Mn3Fe3Co (R3m, No. 160) | PET-OMat-S (machine-learned potential) (remark: not the ground state) | G_VRH 84.51 GPa | Young's modulus (Voigt–Reuss–Hill average) 183.9 GPa | single-crystal elastic constant C11 240.0 GPa | single-crystal elastic constant C12 13.78 GPa | single-crystal elastic constant C13 -35.08 GPa | single-crystal elastic constant C33 302.5 GPa